First-principles data

Li2CdGe (Fm-3m), (110) surface, 9.0 Å film
functional: PBEsol
surface energy: 0.54 J/m²

tetragonal Au6Si (P4/mmm), neutral Si vacancy, simulation box of 28 atoms
functional: r2SCAN
mean outward shift of the defect site's first shell of neighbours: -0.077 Å
largest shift of a host atom: 0.078 Å

trigonal GePbC (P-3m1), (11-20)-oriented surface, 5.8 Å thick layer
functional: PBEsol
remark: doubtful
density of states within about 0.2 eV of the Fermi level: 0.335 states/eV per atom

orthorhombic FeCo6Ni2 (Immm), (010)-oriented surface, 11.0 Å thick layer
functional: PBEsol
magnetic moment: 1.56 μB per atom

trigonal ScCo2ZnGe2 (P-3m1), (11-20)-oriented surface, 7.9 Å thick layer
functional: PBEsol
density of states within about 0.2 eV of the Fermi level: 0.797 states/eV per atom

monoclinic MgCd3Hg3Te7 (Cm), neutral Te vacancy (site 5 of 7), simulation box of 42 atoms
functional: HSE06
computed widest gap near the Fermi level: 0.723 eV
computed gap between filled and empty levels: 0.723 eV

tetragonal RuCo2Ni3Al6 (I4mm), neutral Al vacancy (site 3 of 3), simulation box of 24 atoms
functional: rMS-RPBEl
density of states within about 0.4 eV of the Fermi level: 0.393 states/eV per atom
spin polarisation near the Fermi level: 16.38 %
net spin moment of the cell: 3.303 μB
largest spin moment on one atom: 0.895 μB

SrCaZnAs2 (Cmc21), (100) surface, 8.5 Å film
functional: vdW-DF3-opt2
remark: doubtful: it includes the strain energy of another functional's geometry
surface energy: 1.03 J/m²

Ca2MgPd3Sb4 (P-4m2)
functional: GAM
density of states within about 0.4 eV of the Fermi level: 0.382 states/eV per atom

2H-tungsten disulfide (P63/mmc), Er dopant on a W site, sublattice concentration 1/8
functional: DSH
remark: doubtful: the run may have ended in a false, metastable or unconverged electronic or spin state
net spin moment of the cell: 5.5 μB
largest spin moment on one atom: 4.135 μB

tetragonal Cs2ZnSnTe4 (I-42m)
functional: r2SCAN+SOC
electron effective mass: 0.46 electron masses

orthorhombic Fe5CoAl6 (Cmmm)
functional: PET-OMat-S (machine-learned potential)
formation energy: -0.38 eV per atom

cubic Pd3In7 (Im-3m)
functional: HSE06
density of states within about 0.4 eV of the Fermi level: 0.205 states/eV per atom

monoclinic ZrTiNbN3 (C2/c), neutral antisite Nb on the Zr sublattice, simulation box of 36 atoms
functional: HSE06
density of states within about 0.4 eV of the Fermi level: 0.314 states/eV per atom

triclinic Rb2K4Tl2SeCl7 (P1), pair in the middle configuration
functional: r2SCAN
computed widest gap near the Fermi level: 1.949 eV
computed gap between filled and empty levels: 1.949 eV

tetragonal SrGaAlS4 (P4/nbm), (100)-oriented surface, 11.0 Å thick layer
functional: HSE06
ionization energy: 7.12 eV

hexagonal SrPd3Au2 (P6/mmm)
functional: r2SCAN
density of states within about 0.4 eV of the Fermi level: 0.532 states/eV per atom

Hf5Te4 (I4/m), Sc substituting for Hf (13-fold site), 1 in 15
functional: PBEsol
substitution energy: -0.55 eV

orthorhombic RbUAuTe3 (Cmcm), (110)-oriented surface, 4.2 Å thick layer
functional: r2SCAN
largest spin moment on one atom: 2.404 μB

monoclinic PtNi7Ge8 (Cm), Co dopant on a Ni site (site 4 of 5), sublattice concentration 1/14
functional: r2SCAN
lattice constant a: 10.74 Å
lattice constant b: 6.927 Å
lattice constant c: 5.880 Å
mean distance from the doped site to its 10 nearest neighbours: 2.569 Å
change in volume per atom: -0.301 %

rhombohedral Ti2AlC (R3m)
functional: r2SCAN-L
density of states within about 0.4 eV of the Fermi level: 0.432 states/eV per atom

YbOs2 (P63/mmc), Ta substituting for Yb, 1 in 12
functional: HSE06
density of states within about 0.4 eV of the Fermi level: 0.830 states/eV per atom

hexagonal Hf5NbN6 (P-6m2), neutral Nb vacancy, simulation box of 48 atoms
functional: r2SCAN
mean outward shift of the defect site's first shell of neighbours: 0.089 Å
largest shift of a host atom: 0.113 Å

Nb2CSSe (P3m1), sheet, 2 layers
functional: r2SCAN+rVV10
remark: doubtful
work function: 5.18 eV